Simulation summary

[r2SCAN+rVV10] a shorted capacitor of wurtzite Ga0.67Sc0.33N (0001) between Zr-ended ZrN(111) electrodes, 8 cation planes thick, ordered alloy with zigzag chains of the rarer cation, rock-salt ZrN strained to fit the film, single domain, at the interface that the polarization points away from (remark: not checked against measurements; an interface reacted): areal density of N(film)–Zr(electrode) contacts = 31.7 per nm², shortest contact distance between film N and electrode Zr atoms = 2.42 angstrom, mean interfacial bond length between film N and electrode Zr = 2.49 angstrom, areal density of Ga(film)–Zr(electrode) contacts = 21.1 per nm², shortest contact distance between film Ga and electrode Zr atoms = 3.01 angstrom, mean interfacial bond length between film Ga and electrode Zr = 3.02 angstrom